Compound  Symmetry  Case  Functional  Result
CoAsO4  C2/m  pressure: 4 GPa  MACE-MPA-0+D3(BJ) (machine-learned potential)  lowest optical phonon at the zone centre (negative if imaginary) 192.6 cm⁻¹
Ir5Si  Cmmm  -  PET-OMat-S (machine-learned potential)  lowest optical phonon at the zone centre (negative if imaginary) 62.93 cm⁻¹
ordered PtS1.75Te0.25  R3m  -  GGA-PBEsol  lowest optical phonon at the zone centre (negative if imaginary) 78.84 cm⁻¹
RbH  R3m  lattice parameters set to CsH values  GGA-PBEsol  lowest optical phonon at the zone centre (negative if imaginary) 33.01 cm⁻¹; mean electronic relative permittivity 2.834; long-wavelength refractive index (mean over directions) 1.683; birefringence (extraordinary less ordinary index) 0.020